Computed values

According to DFT (r2SCAN), Cu impurity at the Σ9 (114)[1-10] symmetric tilt grain boundary in body-centered cubic Mo (substitutional at a Mo site 1.9 Å from the GB plane, one solute per 0.84 nm²) (remark: this method missed its lab check) has a solute binding energy relative to a substitutional site in bulk Mo, negative if bound of -0.33 eV.